First-principles data

When the (110) surface of CrMn2C (Cmcm) (12.6 Å film) is calculated with r2SCAN (remark: doubtful), the magnetic moment is 1.02 μ_B/atom.
We ran PBEsol on a neutral V-on-Ta antisite (site 3 of 3) in Ta4NbVN6 (P-6) (36-atom cell) and found that its N(E) within ~0.4 eV of EF is 0.210 states/eV per atom.
We ran PBEsol+DMFT on a neutral C interstitial in Mn3Ir (Pm-3m) (32-atom cell) and found that its highest long-lived on-site d-electron moment in the paramagnetic (PM) phase is 3.719 μB and its maximum instantaneous local moment of a d shell is 3.856 μB.
When a NbPt3(100) slab (Pmmn, orthorhombic) (4.6 Å thick film) is calculated with HSE06 (remark: doubtful: it includes the strain energy of another functional's geometry), the γ_surf is 1.98 J/m^2.
When ZrTiNb2I12 (C2/m) is calculated with r2SCAN+D3(BJ) (remark: doubtful), the N(E) within ~0.4 eV of EF is 0.820 states/eV per atom and the spin polarisation of the electronic states near the Fermi level is 24.27 %.
When a MoNi2(001) slab (Cmcm, orthorhombic) (8.3 Å thick film) is calculated with MS1, the N(E) within ~0.2 eV of EF is 0.859 states/eV per atom.
We ran PBEsol on a (010)-cut slab of NiCu2Al2 (t_film ≈ 7 Å, surface ∥ parent {001}_tet, Ga replacing the outermost Al) and found that its N(E) within ~0.2 eV of EF is 0.377 states/eV per atom.
We ran vdW-DF-cx on a two-dimensional (2D) nanosheet of NaTaBr6 (C2/m, monoclinic) (2 ML) and found that its valence band maximum below the vacuum level is 6.84 eV.
When FeCo3Ni3 (P63/m, hexagonal) is calculated with r2SCAN, the N(E) within ~0.4 eV of EF is 0.662 states/eV per atom, the spin polarisation of the electronic states near the Fermi level is -59.69 % and the highest spin magnetic moment among all atomic sites is 3.001 μB.
When ordered GaP0.5Sb0.5 (Pmc21, orthorhombic) is calculated with HSE06, the G_Hill is 43.91 GPa, the Hill-averaged Young's modulus is 108.1 GPa, the VRH Poisson's ratio is 0.231, the empirical Vickers hardness estimate is 6.631 GPa, the polycrystalline P-wave velocity is 5.008 km/s and the vt (polycrystal) is 2.964 km/s.
When Au incorporated on the Ti sublattice in tetragonal SrTiO3 (1 out of 8) is calculated with LDA (remark: doubtful: it includes the strain energy of another functional's geometry), the substitutional energy is 10.87 eV.
When InAlNSb (P3m1) is calculated with revTPSS, the N(E) within ~0.4 eV of EF is 0.158 states/eV per atom.
When HfNb2Ga3 (P2/m) is calculated with PBEsol, the N(E) within ~0.4 eV of EF is 0.460 states/eV per atom.
We ran vdW-DF3-opt1 on Au incorporated on the Pd sublattice in YPdGe2 (C2/m, monoclinic) (1 out of 8) (remark: doubtful: it includes the strain energy of another functional's geometry) and found that its substitutional energy is 0.91 eV.
We ran PBEsol on a Pb2FeBiO6(010) slab (C2/m, monoclinic) (5.7 Å thick film) (remark: not the ground state) and found that its highest spin magnetic moment among all atomic sites is 1.912 μB.
When ZrWMo2S8 (P3m1, trigonal) is calculated with r2SCAN, the N(E) within ~0.4 eV of EF is 0.133 states/eV per atom.